Simulation summary

Compound  Space group  Case  Functional  Remark  Total magnetic moment per cell [Bohr magnetons]  Largest atomic spin magnetic moment [Bohr magnetons]
AgCu4F8  C2/m, #12  V_{F}^0 (site 1 of 3), 26-site supercell  BEEF-vdW  -  4.7  0.662
Cd2Mg3Te6Zn  P-4m2, #115  Sb_{Te} (site 2 of 3), 1/24 substitution  r2SCAN+rVV10  doubtful  1  0.317
wolframite-type O4ScTa  P2/c, #13  Ir_{Ta}, x_Ir = 12.5%  LDA  -  2  1.003
AuKRbSb  P2_1/m, #11  V_{K}^0, 32-site supercell  MS-PBEl  -  0.999  0.077
As2Ga4NP  P-4m2, #115  N_{i}^0, 32-site supercell  GGA-PBEsol  -  0.926  0.184
F5FrMnRb  Pmmm, #47  O_{F} (5-fold site), 1/20 substitution  r²SCAN  -  1  3.415
AgS2Y  P2_12_12_1, #19  Zr_{Y}, x_Zr = 25%  r²SCAN  doubtful: the moment doesn't fit the electron count, so bands are partly filled on this k-mesh  0.718  0.352
MgNb2O8Zr  C2, #5  Mg_{Nb}^0 (site 1 of 2), 24-site supercell  r²SCAN  -  3  0.712